According to DFT-r2SCAN, MgS2 (R-3m) has a low-frequency dielectric constant of 8.3.
According to HISS, Sr4Ag2N (I4/mmm, no. 139) has a calculated electronic band gap of 0.00 eV.